Simulation summary

| crystal | space group | case | method | remark | electron affinity (EA) [eV] | experiment |
|---|---|---|---|---|---|---|
| HfGeO4 | I41/a | (001) surface, 7.8 Å film | HSE06@PBE | - | 3.29 | - |
| monoclinic HfO2 | P21/c | (001) surface, 13.2 Å film | LDA | - | 3.79 | HfO2 (phase not stated): electron affinity 2.5 eV |
| GeO2 | - | (001) film, about 7 Å thick, with Ti for the outermost Ge | GGA-PBE | - | 3.89 | - |
| ZrSn2Se6 | C2/m | two-dimensional structure, 2 layers | HSE03 | - | 5.59 | - |
| ordered Mg0.5Cd0.5Se(11-20) surface | R3m | 6.5 Å film | r²SCAN | - | 3.60 | - |
| GaSe | P-6m2 | sheet, 4 layers | r2SCAN+D3(BJ) | - | 3.89 | GaSe (phase not stated): electron affinity 3.35 eV |
| ordered MgFeClI2.5Br0.5 | - | two-dimensional structure | LAK | doubtful | 4.75 | - |
| stishovite (silicon dioxide) | - | (001) facet, 4.0 Å film | PBE+D4 | - | 5.14 | SiO2 (phase not stated): electron affinity 0.9 eV |